the In0.1875Ga0.8125As0.25Sb0.75/AlAs heterojunction, coherently strained to (110)-oriented In0.49Ga0.51As was studied in HSE06 with spin–orbit coupling, where its electron barrier from In0.1875Ga0.8125As0.25Sb0.75 into AlAs equals 0.136 eV and its calculated bandgap of AlAs equals 1.83 eV.